rev-vdW-DF2//r²SCAN+rVV10 gives the reaction [C6H5S]* + HfCl4 → Cl* + [C6H5S]HfCl3* at a full inhibitor layer of benzenethiol (bound by PhSH → C6H5S* + ½ H2; 2.0 per nm²), less one molecule per cell, on bare W(110) (1.48 nm² cell) (remark: not checked against measurements) a reaction energy with the products still adsorbed, referenced to the separated reactants of -2.11 eV.
transition-state theory on HSE06-D3(BJ)//r²SCAN+rVV10 gives the reaction O-H* + HfCp(OMe)3 → O-Hf(OMe)3* + CpH (HfCp(OMe)3 = (cyclopentadienyl)trimethoxohafnium) at a full inhibitor layer of butanethiol (bound by BuSH + OH* → C4H9S* + H2O; 3.3 per nm²) on a-HfO₂ (6.7 OH/nm²) (lateral cell area 1.19 nm², under 10 Pa of gas) (remark: not checked against measurements; one patch of a glass that a learned potential made; with estimated vibrations) a log₁₀ of the net reaction rate per surface site (s⁻¹) at 150 °C, side reactions ignored of -15.8, a log₁₀ of the net reaction rate per surface site (s⁻¹) at 250 °C, side reactions ignored of -14.2 and a log₁₀ of the net reaction rate per surface site (s⁻¹) at 350 °C, side reactions ignored of -13.1.
optB88-vdW//r²SCAN+rVV10 gives the reaction C8H18O3P* + H2O → OctPO3H2 + OH* at a full inhibitor layer of octylphosphonic acid (bound by OctPO3H2 → PC8H18O3* + ½ H2; 5.7 per nm²) on bare Ru(0001) (1.57 nm² cell) (remark: r2SCAN+rVV10 missed its lab check on layers' densities and losses; other bonds change too) a reaction energy from the separated reactants to the separated products of 2.22 eV.
transition-state theory on rev-vdW-DF2//r²SCAN+rVV10 predicts that MoO2Cl2 adsorbed on a full inhibitor layer of aniline (bound by aniline → C6H6N* + H*; 3.6 per nm²) on CoSi₂(111) terminating in a Si-Co-Si sandwich layer, without adsorbates (cell footprint 1.10 nm²) (remark: not checked against measurements; with estimated vibrations) has a log10 of the molecular desorption rate constant in s⁻¹ at 250 °C of 12.8.
r²SCAN+rVV10 gives the reaction Ru(dmpd)* + H2 → RuH* + Hdmpd on β-Si3N4(0001) with 6.0 OH and 6.0 NH per nm², carrying the product of O-H* + Ru(dmpd)2 → O-Ru(dmpd)* + Hdmpd (cell footprint 1.50 nm²) (remark: the precursor's own reaction is doubtful; the slab has a lower form) a product-state length of the newly formed Ru–H bond of 1.56 Å.
r²SCAN+rVV10 gives the reaction [C6H5N]H* + Si2Cl6 → [C6H5N]Si(SiCl3)Cl2* + HCl at a full inhibitor layer of aniline (bound by aniline → C6H6N* + ½ H2; 4.5 per nm²), less one molecule per cell, on bare (100) face of TiN (cell footprint 1.78 nm²) (remark: not checked against measurements) a reaction energy from the separated reactants to the separated products of 1.15 eV.
transition-state theory on r²SCAN+rVV10 gives the reaction O-[C10H23Si]* + HfCl4 → O-HfCl3* + [C10H23Si]Cl at a full inhibitor layer of (dimethylamino)dimethyl(octyl)silane (bound by SiMe2(nOct)(NMe2) + H* → SiC10H23* + C2H7N; 2.8 per nm²) on a-SiO₂ (4.1 OH/nm²) (lateral cell area 1.45 nm², under 10 Pa of gas) (remark: not checked against measurements; an unconfirmed saddle; one patch of a glass that a learned potential made; the slab has a lower form; with estimated vibrations) a log₁₀ of the net reaction rate per surface site (s⁻¹) at 150 °C, side reactions ignored of -19.8, a log₁₀ of the net reaction rate per surface site (s⁻¹) at 250 °C, side reactions ignored of -16.2 and a log₁₀ of the net reaction rate per surface site (s⁻¹) at 350 °C, side reactions ignored of -13.7.
r²SCAN+rVV10 gives the reaction Mo(CO)2(NO)* + H2 → MoH(CO)2(NO)* + H* (with that H on an atom that held the fragment) on amorphous TiO2 with 4.1 OH per nm², carrying the product of O-H* + Mo(MeCp)(CO)2(NO) → O-Mo(CO)2(NO)* + MeCpH (cell footprint 1.46 nm²) (remark: one patch of a glass that a learned potential made) a product-state length of the newly formed H–O bond of 0.96 Å and a product-state length of the newly formed Mo–H bond of 1.90 Å.
optB88-vdW//r²SCAN+rVV10 gives the reaction Ru(C6H6)(chd) → Ru(C6H6)* + chd* (Ru(C6H6)(chd) = (benzene)(1,3-cyclohexadiene)ruthenium) on pristine C54-TiSi₂(001) (cell footprint 1.57 nm²) (remark: r2SCAN+rVV10 missed its lab check on barriers; from a constrained structure, not a true saddle; the slab has a lower form) a transition-state energy referenced to the reactants at infinite separation of -2.37 eV.
optB88-vdW//r²SCAN+rVV10 gives the reaction O-H* + HfCl4 → O-HfCl3* + HCl at a full inhibitor layer of butylphosphonic acid (bound by BuPO3H2 + OH* → PC4H10O3* + H2O; 1.4 per nm²), less one molecule per cell, on W native oxide, modeled as a-WO₃ with 4.1 OH/nm² (cell footprint 1.46 nm²) (remark: not checked against measurements; one patch of a glass that a learned potential made) a transition-state energy referenced to the reactants at infinite separation of -0.67 eV, an ETS − EIS, with the adsorbed state as initial state (IS) of 0.48 eV, a change in transition-state energy due to the inhibitor (inhibited − uninhibited, most favorable site on each) of 0.12 eV, a reaction energy with the products still adsorbed, referenced to the separated reactants of -1.04 eV and a reaction energy from the separated reactants to the separated products of -0.98 eV.
transition-state theory on rev-vdW-DF2//r²SCAN+rVV10 predicts that the reaction [C6H6N]* + Ru(EtCp)(dmpd) → dmpd* + [C6H6N]Ru(EtCp) (Ru(EtCp)(dmpd) = (2,4-dimethylpentadienyl)(ethylcyclopentadienyl)ruthenium) at a full inhibitor layer of aniline (bound by aniline → C6H6N* + ½ H2; 5.4 per nm²), less one molecule per cell, on Cu (111), bare (lateral cell area 1.48 nm², under 10 Pa of gas) (remark: not checked against measurements; a higher saddle may lie on the way; a surface atom is drawn up, over an unknown barrier; no saddle was found; the products lie above the transition state; with estimated vibrations) has a log₁₀ of the net reaction rate per surface site (s⁻¹) at 150 °C, side reactions ignored of -45.6, a log₁₀ of the net reaction rate per surface site (s⁻¹) at 250 °C, side reactions ignored of -36.6 and a log₁₀ of the net reaction rate per surface site (s⁻¹) at 350 °C, side reactions ignored of -30.4.
transition-state theory on r²SCAN+rVV10 predicts that the reaction N-H* + MoOCl4 → N-MoOCl3* + HCl on Si(100)-(2×1) with one Si–NH₂ and one Si–H per dimer and all Si–NH₂ sites along the same edge of the row (lateral cell area 1.18 nm², under 10 Pa of gas) (remark: this method missed its lab check on sticking probabilities; an electron probably moves on adsorption; the adsorbed by-product has given its proton to another atom; the path was followed in a higher electronic state) has a log₁₀ of the net reaction rate per surface site (s⁻¹) at 150 °C, side reactions ignored of 3.4, a log₁₀ of the net reaction rate per surface site (s⁻¹) at 250 °C, side reactions ignored of 4.1, a log₁₀ of the net reaction rate per surface site (s⁻¹) at 350 °C, side reactions ignored of 3.9 and a log₁₀ of the net reaction rate per surface site (s⁻¹) at 450 °C, side reactions ignored of 3.4.